{"compound": "KBaBiWO6", "space_group": "F-43m", "method": "G0W0 from r²SCAN", "calculated G0W0 band gap [eV]": 3.31}
{"compound": "MgCdZn2S4", "space_group": "I-4", "method": "r²SCAN+rVV10", "ρ_calc [g/cm^3]": 3.83, "signed distance to the hull of all other phases (positive above) [meV atom⁻¹]": 24, "cohesive energy of the solid [eV atom⁻¹]": 3.44}
{"compound": "Sc7VB16", "space_group": "P6/mmm", "system": "single vanadium impurity atom", "method": "r2SCAN", "dopant heat of solution ΔH_sol [eV]": -2.21, "dissolution energy per dopant atom at saturation [eV]": 0.34, "ΔV per solute atom [Å³]": -7.4}
{"compound": "Cu4S3I", "space_group": "Pmn21", "method": "r²SCAN+rVV10", "bulk modulus B [GPa]": 78}